Calculated properties

At the PBEsol on HSE06 geometries level, the B-Be pair (B_Ga–Be_Ga) in alpha-GaN (0 charge state, S = 1/2, symmetry close to Cs) shows a total net spin on boron atoms of -0.01 electrons, a total net spin on beryllium atoms of 0.01 electrons, a total net spin on gallium atoms of 0.01 electrons and a total net spin on nitrogen atoms of 0.99 electrons.

At the r2SCAN on HSE06 geometries level, the C-H pair (C_B–H_i) in cubic BN (-1 charge state, S = 1/2, symmetry close to Cs) (remark: this charge is never the stable one) shows a total net spin on boron atoms of 0.17 electrons, a total net spin on carbon atoms of 0.45 electrons, a total net spin on hydrogen atoms of 0.01 electrons and a total net spin on nitrogen atoms of 0.37 electrons.